DFT results

Pt3Ag7 (C2/m, no. 12) was studied in DFT (r2SCAN), where its mean ε2 over 800–2500 nm (interband only, no Drude term) equals 26.
BiCdIrO6 (P-31c, no. 163) was studied in r²SCAN shifted to the HSE06 gap, where its n(E ⊥ c) at 589 nm equals 3.07 and its refractive index along the c axis at 589 nm equals 2.75.
Within DFT (r2SCAN), LaRh2P (Cmmm, no. 65) is found to have a 44 component of the elastic stiffness tensor in Voigt notation of 48.7 GPa, a 55 component of the elastic stiffness tensor in Voigt notation of 80.5 GPa and a 66 component of the elastic stiffness tensor in Voigt notation of 59.7 GPa.
Within DFT (r2SCAN), VRhAl2 (P4/mmm, no. 123) is found to have a bulk resistivity times mean free path along the axis where the product is largest of 28.5 ×10⁻¹⁶ Ω m².
Within DFT (r2SCAN), Ti4FePd3 (P4/mmm, no. 123) (remark: metallic, and in good metals electrons carry most of the heat) is found to have a Pugh's ductility index (B/G) of 2.66, a speed of sound (longitudinal) of 5.40 km s⁻¹, a shear-wave speed cs of 2.70 km s⁻¹, a Debye-averaged speed of sound of 3.03 km s⁻¹, a characteristic Debye temperature Θ of 367 K and a κph,min of 0.99 W/m·K.
KVO3 (Pbcm, no. 57) was studied in DFT (r2SCAN), where its electron density-of-states effective mass equals 6.1 m0, its effective DOS Nc (T = 300 K) equals 3.8e+20 cm^-3, its E_CB2 − E_CB1 equals 0.00 eV, its hole effective mass equals 4.5 m0, its mh* (DOS) equals 8.3 m0 and its 300 K effective density of valence-band states NV equals 6e+20 cm^-3.
MgFeSi2O6 (C2/c, no. 15) was studied in r²SCAN+U, where its average partial charge on magnesium by Bader partitioning equals 1.77 e, its average partial charge on iron by Bader partitioning equals 1.52 e, its average partial charge on silicon by Bader partitioning equals 3.32 e and its average partial charge on oxygen by Bader partitioning equals -1.66 e.
Rb4LiNp3S8 (R-3m, no. 166) was studied in r²SCAN+rVV10, where its magnitude of ms(Np) with SOC equals 3.04 Bohr magnetons and its net spin moment μS from a spin-orbit calculation equals 9.59 μB per formula unit.